{"formula": "gaseous CoO(OH)", "case": "name: hydroxooxocobalt", "xc": "ωB97M-V//ωB97X-D3(BJ)", "remark": "spin-contaminated", "O 2p character of the orbital vacated on vertical ionization [%]": 79, "Co 3d character of the orbital vacated on vertical ionization [%]": 20, "r_rms (ionized orbital, vertical ionization) [Å]": 1.3}
{"formula": "gaseous WO2F2", "case": "name: difluorodioxotungsten", "xc": "ωB97M-V//ωB97X-D3(BJ)", "O 2p character of the orbital vacated on vertical ionization [%]": 98, "r_rms (ionized orbital, vertical ionization) [Å]": 1.6}
{"formula": "gaseous SeOBr2", "case": "name: dibromooxoselenium", "xc": "ωB97M-V//ωB97X-D3(BJ)", "O 2p character of the orbital vacated on vertical ionization [%]": 50, "Br 4p character of the orbital vacated on vertical ionization [%]": 33, "Se 4p character of the orbital vacated on vertical ionization [%]": 8, "Se 4s character of the orbital vacated on vertical ionization [%]": 6, "r_rms (ionized orbital, vertical ionization) [Å]": 2.0}
{"formula": "gaseous HfCl3(OiPr)", "case": "name: trichloro(isopropoxo)hafnium", "xc": "ωB97M-V//ωB97X-D3(BJ)", "O 2p character of the orbital vacated on vertical ionization [%]": 47, "Cl 3p character of the orbital vacated on vertical ionization [%]": 18, "C 2p character of the orbital vacated on vertical ionization [%]": 16, "H 1s character of the orbital vacated on vertical ionization [%]": 14, "r_rms (ionized orbital, vertical ionization) [Å]": 2.1}
{"formula": "gaseous HfF4(OMe2)", "case": "name: (dimethyl ether)tetrafluorohafnium", "xc": "ωB97M-V//ωB97X-D3(BJ)", "O 2p character of the orbital vacated on vertical ionization [%]": 63, "H 1s character of the orbital vacated on vertical ionization [%]": 21, "C 2p character of the orbital vacated on vertical ionization [%]": 10, "r_rms (ionized orbital, vertical ionization) [Å]": 1.5}
{"formula": "gaseous InCl2(OEt)", "case": "name: dichloro(ethoxo)indium", "xc": "ωB97M-V//ωB97X-D3(BJ)", "O 2p character of the orbital vacated on vertical ionization [%]": 73, "C 2p character of the orbital vacated on vertical ionization [%]": 12, "H 1s character of the orbital vacated on vertical ionization [%]": 8, "r_rms (ionized orbital, vertical ionization) [Å]": 1.4}
{"formula": "gaseous AlCl2(OMe)", "case": "name: dichloro(methoxo)aluminium", "xc": "ωB97M-V//ωB97X-D3(BJ)", "O 2p character of the orbital vacated on vertical ionization [%]": 67, "H 1s character of the orbital vacated on vertical ionization [%]": 14, "C 2p character of the orbital vacated on vertical ionization [%]": 8, "Cl 3p character of the orbital vacated on vertical ionization [%]": 7, "r_rms (ionized orbital, vertical ionization) [Å]": 1.6}
{"formula": "gaseous InMe2(dmae)", "case": "name: (2-dimethylaminoethoxo)dimethylindium", "xc": "ωB97M-V//ωB97X-D3(BJ)", "O 2p character of the orbital vacated on vertical ionization [%]": 63, "C 2p character of the orbital vacated on vertical ionization [%]": 22, "H 1s character of the orbital vacated on vertical ionization [%]": 10, "r_rms (ionized orbital, vertical ionization) [Å]": 1.9}
{"formula": "gaseous SiMe(OH)3", "case": "name: trihydroxy(methyl)silane", "xc": "ωB97M-V//ωB97X-D3(BJ)", "O 2p character of the orbital vacated on vertical ionization [%]": 55, "C 2p character of the orbital vacated on vertical ionization [%]": 34, "r_rms (ionized orbital, vertical ionization) [Å]": 1.8}
{"formula": "gaseous Si(OMe)3(OCH2CF3)", "case": "name: trimethoxy(2,2,2-trifluoroethoxy)silane", "xc": "ωB97M-V//ωB97X-D3(BJ)", "O 2p character of the orbital vacated on vertical ionization [%]": 76, "H 1s character of the orbital vacated on vertical ionization [%]": 14, "C 2p character of the orbital vacated on vertical ionization [%]": 7, "r_rms (ionized orbital, vertical ionization) [Å]": 2.1}
{"formula": "gaseous In(OEt)3", "case": "name: triethoxoindium", "xc": "ωB97M-V//ωB97X-D3(BJ)", "O 2p character of the orbital vacated on vertical ionization [%]": 76, "H 1s character of the orbital vacated on vertical ionization [%]": 11, "C 2p character of the orbital vacated on vertical ionization [%]": 10, "r_rms (ionized orbital, vertical ionization) [Å]": 1.6}
{"formula": "gaseous InOI", "case": "name: iodooxoindium", "xc": "ωB97M-V//ωB97X-D3(BJ)", "O 2p character of the orbital vacated on vertical ionization [%]": 88, "In 5p character of the orbital vacated on vertical ionization [%]": 7, "r_rms (ionized orbital, vertical ionization) [Å]": 1.2}
{"formula": "gaseous BF2(OH)", "case": "name: difluoro(hydroxy)borane", "xc": "ωB97M-V//ωB97X-D3(BJ)", "O 2p character of the orbital vacated on vertical ionization [%]": 81, "F 2p character of the orbital vacated on vertical ionization [%]": 16, "r_rms (ionized orbital, vertical ionization) [Å]": 1.2}
{"formula": "gaseous IO", "case": "name: iodine monoxide", "xc": "ωB97M-V//ωB97X-D3(BJ)", "O 2p character of the orbital vacated on vertical ionization [%]": 50, "I 5p character of the orbital vacated on vertical ionization [%]": 49, "r_rms (ionized orbital, vertical ionization) [Å]": 1.6}
{"formula": "gaseous Ge(OH)(OiPr)", "case": "name: hydroxo(isopropoxo)germanium", "xc": "ωB97M-V//ωB97X-D3(BJ)", "O 2p character of the orbital vacated on vertical ionization [%]": 44, "Ge 4s character of the orbital vacated on vertical ionization [%]": 23, "Ge 4p character of the orbital vacated on vertical ionization [%]": 19, "H 1s character of the orbital vacated on vertical ionization [%]": 8, "r_rms (ionized orbital, vertical ionization) [Å]": 1.8}
{"formula": "gaseous SnO", "case": "name: tin monoxide", "xc": "ωB97M-V//ωB97X-D3(BJ)", "O 2p character of the orbital vacated on vertical ionization [%]": 82, "Sn 5p character of the orbital vacated on vertical ionization [%]": 17, "r_rms (ionized orbital, vertical ionization) [Å]": 1.1}